DFT results

crystal  system  theory  remark  ¹¹⁵In C_Q [MHz]
amorphous InGaZnO4  In atom (bonded to 6 O; 3.37 Å from the defect) at interstitial H (charge -1; as H on metal; nearest metals Ga at 1.6 Å, In at 2.1 Å, In at 2.7 Å, Zn at 3.3 Å and In at 3.4 Å)  HSE06 on r2SCAN geometries  such values missed their lab check, which had only other elements; a learned potential made the glass; usually not the lowest form at this charge  132